Formula & Space group & Case & Functional & Remark & Result & experimental value \\
\hline
Hg3Na & Pm-3m & - & LDA (VWN) & doubtful & mean Fermi speed 9.727 10⁵ m/s & - \\
La4LuO12Sc3 & P-1 & uniaxial strain ∥ [001]: +2% & r2SCAN & - & largest La–ligand distance in the first coordination shell 3.051 Å; mean ε_trans -0.546 % & - \\
L12 Au3Ni & Pm-3m & at 4 GPa & r2SCAN & doubtful & average DOS within approximately ±0.2 eV of the Fermi level 0.553 states/eV per atom & - \\
Al4As4In3P3 & R3m & at a pressure of 4.5 GPa & PBE+D3(BJ) & - & calculated direct band gap 1.263 eV & - \\
AlIn2Sb3 & P-3m1 & - & PET-MAD-S 1.6 (machine-learned potential) & - & G_Hill 24.48 GPa; Young's modulus (Voigt–Reuss–Hill average) 63.83 GPa; stiffness matrix element C11 86.97 GPa; stiffness matrix element C12 33.28 GPa; stiffness matrix element C13 43.69 GPa; stiffness matrix element C33 72.68 GPa & - \\
Th2FeS5 & C2/c & no spin & LDA & - & calculated energy band gap 0.18 eV & - \\
MoTi3Nb2N6 & P4/mmm & - & PBEsol & - & heat of formation -1.39 eV per atom & - \\
ordered Sn0.25Si0.75C & P-43m & uniaxial strain ∥ [111]: +0.5% & GFN1-xTB (tight binding) & - & calculated energy band gap 2.09 eV & - \\
AlAs6Ga5 & P3m1 & - & PBE & - & calculated direct band gap 0.320 eV & - \\
Zn2HfZrO6 & Fm-3m & - & PBE & - & heat of formation -1.91 eV per atom & - \\
Be3Cd3S5Te & P3m1 & - & PET-OMat-S (machine-learned potential) & - & heat of formation -0.60 eV per atom & - \\
manganese monosulfide (MnS) & R-3m & biaxial ε∥ = -1.6%, (0001) plane & PBEsol & - & largest local magnetic moment (spin contribution) 4.005 μB; E_strain 3.848 meV atom⁻¹; avg. in-plane stress (+ = tension) -2.287 GPa & unstrained MnS (α, Fm-3m): ordered moment 5 μB (for Mn, low temperature, neutron diffraction) \\
ordered MoS0.5Se1.5 & - & sheet, uniaxial strain of +4% parallel to the shortest primitive vector, no Poisson relaxation & HSE06 & - & calculated direct band gap 1.760 eV & - \\
Hg6S5Te & P3m1 & - & PBE & - & V/N 28.6 Å3/atom & - \\
C4Cr3Mo3 & Amm2 & - & PBE & - & largest local magnetic moment (spin contribution) 0.810 μB & - \\
AsGaNSb & I2_12_12_1 & - & PET-OMat-S (machine-learned potential) & - & softest optical mode frequency at q = 0 (negative if unstable) -76.55 cm^-1 & - \\